Calculated properties

We ran r2SCAN meta-GGA on Mg2Ag5Au5 in C2/m, monoclinic and found that its Re(ε) at 633 nm is -16 and its imaginary part of the dielectric constant at a wavelength of 633 nm is 4.9.

When Li2SrMgCl6 in R3, rhombohedral is calculated with r2SCAN meta-GGA, the mean atomic volume is 22.8 Å3/atom.